First-principles data

the surface reaction Al(CH₃)₂Cl₂* → Al(CH₃)Cl₂* + CH₃* on θ-phase CuAl₂(101) (Al/Cu termination) was studied in optB88-vdW//rev-vdW-DF2 (remark: the same calculation in rev-vdW-DF2 missed its lab check; DFT didn't follow the whole path), where its reaction barrier measured from the adsorbed reactant equals 0.77 eV.